First-principles data

| Compound | Symmetry | Case | Functional | Net magnetic moment [μB per atom] |
|---|---|---|---|---|
| NiPdCo2(11-20) surface | P-6m2 | film 3.8 angstroms in thickness | r2SCAN meta-GGA | 1.31 |
| Co3Al4 | R-3m | (10-11) surface, 10.2 Å film | r2SCAN+rVV10 | 0.18 |
| TiCrSiN(11-20) surface | R3m | film 5.8 angstroms in thickness | HISS | 0.85 |
| Ni2Pt5Co2Fe(110) surface | P4/mmm | film 5.7 angstroms in thickness | r2SCAN meta-GGA | 1.18 |